Computed values

Task: estimate the HSE06 hybrid DFT result for ordered In0.75Al0.25As (Amm2).
Answer: a-axis lattice constant 4.243 Å, b 8.485 Å, lattice parameter c 11.99 Å, theoretical density 5.162 g cm⁻³, ⟨d_NN⟩ 2.552 Å and average distance between In and its 4 nearest neighbours 2.629 Å

Task: estimate the MVS result for LiBa2CuAs2 (P-6m2).
Answer: hole effective mass (harmonic mean over directions) 0.233 m_0

Task: estimate the GFN1-xTB (tight binding) result for CoSi (Pnma) (remark: doubtful: it relaxed to a cell whose proportions differ from the given one's by over 8%).
Answer: V/N 12.6 Å³/atom

Task: estimate the MACE-MPA-0 (machine-learned potential) result for Rb2CuBr3Cl (Amm2) (on the lattice of Rb2AgBr3Cl).
Answer: lowest zone-centre optic mode frequency (negative when imaginary) 39.26 cm⁻¹

Task: estimate the GGA-PBEsol result for W3VC2Si2 (P3m1).
Answer: density of electronic states g(E) within roughly 0.2 eV on either side of the Fermi level 0.558 states/eV per atom, Hill shear modulus 104.8 GPa, E_VRH 275.6 GPa, elastic stiffness constant C11 341.3 GPa, elastic stiffness constant C12 159.0 GPa and elastic stiffness constant C13 227.0 GPa

Task: estimate the SOGGA11-X result for zinc-blende CdS (F-43m) (+2% uniaxial strain along [110]).
Answer: theoretical E_g 3.81 eV
When unstrained CdS (sphalerite, F-43m) is measured, the band gap is 2.42 eV (298 K).

Task: estimate the PET-OMat-S (machine-learned potential) result for Nb2MoZn (P4/mmm) (-2.25% uniaxial strain along [110], other dimensions held) (remark: without LO-TO splitting).
Answer: highest phonon wavenumber at q = 0 (without LO–TO splitting) 245 cm⁻¹

Q: What does BLYP give for TiGeO4 (P-42_1m)?
A: The theoretical E_g is 1.41 eV.

Task: estimate the PET-OMat-S (machine-learned potential) result for TiCo2Al3 (P4/mmm).
Answer: V/N 13.1 Å³/atom

Task: estimate the GGA-PBEsol result for TiSi3C4 (P3m1).
Answer: static dielectric constant κ 15.2

Q: What does r2SCAN meta-GGA give for ZrPt2Ag (P4/mmm)?
A: The density of electronic states g(E) within roughly 0.2 eV on either side of the Fermi level is 0.270 states/eV per atom, the ⟨v_F⟩ is 7.124 10⁵ m/s, the intraband plasma frequency ω_p (isotropic average) is 4.765 eV, the ab-plane unscreened plasma frequency is 5.141 eV, the intraband plasma frequency ω_p (E ∥ c) is 3.908 eV and the direction-averaged ρλ is 16.59 10⁻¹⁶ Ω m².

Q: What does r2SCAN meta-GGA give for LuInTa2O8 (Cm)?
A: The hole effective mass (harmonic mean over directions) is 4.190 m_0.

Task: estimate the GW (G0W0 from HSE06) result for ZnGaSbTe (R3m).
Answer: theoretical minimum direct energy gap 1.623 eV

Q: What does GGA-PBEsol give for K4HClBr2 (P2/m) (+2.25% biaxial strain in the (001) plane)?
A: The lowest zone-centre optic mode frequency (negative when imaginary) is 44.61 cm⁻¹, the mean electronic dielectric constant ε_∞ is 2.595 and the orientationally averaged refractive index in the long-wavelength limit is 1.611.

Q: What does DFT-LDA give for In2AlSb3 (P3m1)?
A: The theoretical E_g is 0.20 eV.

Q: What does HSE06 hybrid DFT give for RbCdIrI4Cl2 (C2)?
A: The V/N is 38.2 Å³/atom.